Computed values

With HSE, we obtain for a neutral missing oxygen atom in trigonal hafnium platinum oxide (HfPt2O6) (P-31m) (27-atom supercell, elemental reference states) (remark: doubtful: it includes the strain energy of another functional's geometry) an E_form of 2.69 eV. With HSE, we obtain for a (1 1 0)-oriented tetragonal Cs5HBr4 surface (I4/mmm) (slab thickness = 10.7 Å) an electron affinity of 0.90 eV. Calculations on MgCd3B8 (P6/mmm) with SevenNet-0 (machine-learned potential) yield a V/N of 10.7 A^3/atom. Calculations on a (1 1 1)-oriented cubic Rh-Ga compound Rh3Ga surface (Pm-3m) (slab thickness = 13.1 Å) with AM05 yield a work function φ of 4.81 eV. With HSE, we obtain for a neutral Sb vacancy in CaScSb (P4/nmm) (24-atom cell, from the pure elements) (remark: doubtful: it includes the strain energy of another functional's geometry) an E_form of 3.94 eV. Calculations on barium substituting for sodium (12-fold site) in triclinic Na2Ge3P3 (P-1) (1 out of 8) with SCAN (remark: doubtful: it includes the strain energy of another functional's geometry) yield a ΔE_sub of -0.36 eV. Calculations on a neutral missing antimony atom (site 2 of 2) in orthorhombic ordered Cs0.5Rb0.5Li2Sb (Pmm2) (periodic cell with 32 atoms) with HSE (remark: doubtful: the k-mesh, or the interpolation on it, may be too coarse) yield a computed widest gap in the density of states around EF of 0.492 eV and a computed HOMO-LUMO gap of 0.492 eV. With PET-OMat-S (machine-learned potential), we obtain for Hf2Sn2Ge4SO15 (Cm) (far pair) a pair interaction energy E_int (negative values indicate attraction) of -0.502 eV. Calculations on a neutral missing copper atom in tetragonal Nb-Ni-Cu compound Nb6NiCu (I4/mmm) (periodic cell with 32 atoms) with r²SCAN yield an average nearest-neighbor outward relaxation at the defect site of -0.024 Å and a greatest distance moved by any host atom of 0.052 Å. Calculations on iodine substituting for tellurium (site 1 of 3) in a sheet of tantalum telluride (Ta2Te3) (1 out of 18) with GGA-PBEsol yield a ΔE_sub of 0.32 eV. Calculations on V2MoAu (P4/mmm) with GGA-PBEsol yield a K0 of 214 GPa. With HSE, we obtain for triclinic ordered Cu2Mo0.5W1.5O7 (P1) (remark: doubtful: it includes the strain energy of another functional's geometry) an alloy formation enthalpy from the P-1 parent compounds Cu2Mo2O7 and Cu2W2O7 of 0.158 meV/atom.